[r2SCAN+rVV10] defect chalcopyrite mercury gallium selenide: magnetization M = 0.0 μB/atom
[DFT (r2SCAN)] (31-2)-oriented monoclinic ordered Zr0.8Ti0.2N surface (C2/m, #12): adsorption energy of intact H2 (r²SCAN) = -0.14 eV